Calculated properties

compound, symmetry, system, functional, remark, result
Cr1 Nb1 O5, P21/c, -, r²SCAN+U+rVV10, the magnetic order is undecided, magnetic moment 0.14 μB/atom
Ca1 Mg2 Pd1, Cmcm, -, r²SCAN, -, density 3.51 g/cm³; energy above competing phases -10 meV/atom; cohesive energy 2.88 eV/atom; states at Fermi level 0.54 per eV per atom
Pd2AuGaO5, P2/m, -, r²SCAN, -, density 7.96 g/cm³; energy above competing phases 129 meV/atom; cohesive energy 3.95 eV/atom; states at Fermi level 0.16 per eV per atom
pyrochlore Lu2V2O7, -, -, r²SCAN, -, formation energy -3.21 eV/atom
Hf1 Nb1 Ni2, R-3m, treated as non-magnetic, r²SCAN, -, volume 14.8 Å³/atom
Al2 Ga3 Mn7, P4/mmm, -, r²SCAN, -, magnetic moment 0.00 μB/atom
Cu1 Mg1 Zn3, P31, -, r²SCAN, -, magnetic moment 0.00 μB/atom
(112)-oriented B3 Ni1 Ti2 surface, Pmmm, treated as non-magnetic, r²SCAN, -, surface energy 2.98 J/m2